DFT results

Fe₄Al₃B₂ (No. 123), substitutional platinum on the iron site (14-fold site), 1 out of 16 by DFT-HSE06 → substitutional energy -1.6 eV
GeC (No. 156), substitutional phosphorus on the carbon site (site 4 of 5), 1 out of 15 by DFT (LDA) (remark: doubtful: it includes the strain energy of another functional's geometry) → substitutional energy 1.6 eV
Pt₂CuS₄ (No. 10), substitutional cadmium on the copper site, 1 out of 4 by DFT-PBEsol → substitutional energy 0.2 eV
Y₄Se₃O₂ (No. 12), substitutional sulfur on the selenium site (6-fold site), 1 out of 9 by DFT (LDA) (remark: doubtful: it includes the strain energy of another functional's geometry) → substitutional energy -1.0 eV